DFT results

With r2SCAN+D4, we obtain for Al2GaAs2Sb (Imm2) (ε_biax = +3.6% in the (010) plane, all other strains zero) a computed band gap of 1.16 eV.

Calculations on GaCuC4N4 (P-43m) with r²SCAN yield a lowest optical phonon frequency at Γ (imaginary shown as negative) of 62.99 cm-1, a relative permittivity ε_r (electronic contribution, averaged over directions) of 2.784, a n_avg (long-wavelength limit, mean over directions) of 1.669 and a refractive index difference n_e − n_o of 0.000.

With PBEsol+DMFT, we obtain for TiBaO3 (R-3) a computed band gap of 4.75 eV. Experiment gives TiBaO3 (tetragonal, P4mm) a band gap of 3.2 eV (approximate).

With HSE06, we obtain for Hf2TiC3 (I4/mmm) (remark: doubtful: it includes the strain energy of another functional's geometry) an E_form of -1.02 eV atom⁻¹.